{"formula": "ZnTe", "sg": "F-43m", "xc": "HSE06@PBE", "computed lowest direct band-gap energy E_dir [eV]": 2.230, "measured": "band gap 2.3 eV (zincblende)"}
{"formula": "Te (tellurium)", "case": "(0001) thin film, ≈8-Å-thick layer", "xc": "DFT-PBEsol", "E_vac − EF [eV]": 4.91}
{"formula": "ordered Hf0.5Ti0.5O2(110) surface", "sg": "Pmc21, No. 26", "case": "3.6 Å thick layer", "xc": "DFT-PBEsol", "surface energy σ [J/m²]": 0.46}
{"formula": "CaPd5", "sg": "P6/mmm, No. 191", "xc": "DFT-PBE", "computed band gap [eV]": 0.00}
{"formula": "α-cristobalite silica(100) surface", "case": "4.9 Å thick layer", "xc": "MACE-MPA-0 (machine-learned potential)", "surface energy σ [J/m²]": 0.66, "measured": "SiO2 (amorphous): mean surface energy 0.27 J/m² (surface enthalpy)"}
{"formula": "magnesium metasilicate ilmenite(0001) surface", "case": "9.1 Å thick layer", "xc": "DFT-r2SCAN", "computed band gap [eV]": 4.56, "measured": "bulk MgSiO3 (enstatite, Pbca): band gap 8.8 eV (300 K, normal-incidence specular reflectance)"}
{"formula": "CdHg4Te5", "sg": "I-4m2", "xc": "DFT-PBE", "lattice parameter a [angstrom]": 4.718, "cell parameter along the c axis [angstrom]": 33.04, "crystallographic density Dx [g/cm³]": 7.011, "mean nearest-neighbour (NN) spacing [angstrom]": 2.878, "shortest interatomic distance d_min [angstrom]": 2.871}
{"formula": "Ga2PAs", "sg": "R3m", "case": "(11-20) surface, 3.9 Å film", "xc": "DFT-PBE", "E_vac − E_CBM [eV]": 3.49}
{"formula": "SnS2 (tin disulfide)", "sg": "Fd-3m, No. 227", "xc": "DFT-PBEsol", "enthalpy of formation [eV atom⁻¹]": -0.45, "measured": "SnS2 (P-3m1): formation enthalpy -154 kJ/mol, or -0.532 eV/atom (298 K)"}
{"formula": "Nb2WMo", "sg": "Cmm2", "case": "(010) surface, 6.9 Å film", "xc": "DFT-PBEsol", "E_vac − EF [eV]": 4.33}
{"formula": "CuCo2BiO4", "sg": "P-1", "case": "Pd substituting for Cu, 1 in 4", "xc": "DFT-PBEsol", "energy of substitution [eV]": -0.60}
{"formula": "β-Mn2V2O7", "sg": "C2/m", "case": "(110) surface, 15.3 Å film", "xc": "DFT-r2SCAN", "remark": "doubtful: it includes the strain energy of another functional's geometry", "surface energy σ [J/m²]": 0.66}
{"formula": "Ge2SiCN4O2", "sg": "P1", "xc": "SevenNet-l3i5 (machine-learned potential)", "VRH shear modulus G [GPa]": 78.44, "isotropic Young's modulus in the Voigt–Reuss–Hill (VRH) scheme [GPa]": 188.9, "maximum zone-centre phonon frequency ω_max of the modelled cell [1/cm]": 1012, "ΔE_mix vs. Cc GeSiN2O and Cc GeCN2O [meV/atom]": 28.38}
{"formula": "CuAl2SiN4", "sg": "P-6m2", "xc": "DFT-PBEsol", "remark": "without LO-TO splitting", "highest optical phonon frequency at Γ [1/cm]": 705}
{"formula": "InAl4P3As2(010) surface", "sg": "Cm, No. 8", "case": "8.0 Å thick layer", "xc": "DFT-HSE06", "computed lowest direct band-gap energy E_dir [eV]": 2.226}
{"formula": "Nb4VSe8", "sg": "P63/mmc, No. 194", "xc": "DFT-r2SCAN", "density of electronic states g(E) within roughly 0.4 eV on either side of the Fermi level [states/eV per atom]": 0.339, "spin polarization ratio near the Fermi energy [%]": 15.75, "largest single-site spin moment (m_max) [Bohr magnetons]": 1.770}